{"compound": "InBiSe3", "space_group": "Cmc21", "method": "r2SCAN+rVV10", "remark": "has imaginary modes", "phonon ω_min (imaginary modes negative) [cm⁻¹]": -10, "max. phonon frequency [cm⁻¹]": 203}
{"compound": "BaH2", "space_group": "P63/mmc", "method": "r2SCAN meta-GGA", "remark": "has imaginary modes", "phonon ω_min (imaginary modes negative) [cm⁻¹]": -128, "max. phonon frequency [cm⁻¹]": 1079, "ω_LO,max at Γ [cm⁻¹]": 1079}
{"compound": "BaU2O7", "space_group": "I41/amd", "method": "r2SCAN meta-GGA", "remark": "has imaginary modes", "phonon ω_min (imaginary modes negative) [cm⁻¹]": -18, "max. phonon frequency [cm⁻¹]": 812, "ω_LO,max at Γ [cm⁻¹]": 812}
{"compound": "ScAg2AsSe4", "space_group": "Imma", "method": "r2SCAN meta-GGA", "remark": "has imaginary modes", "phonon ω_min (imaginary modes negative) [cm⁻¹]": -107}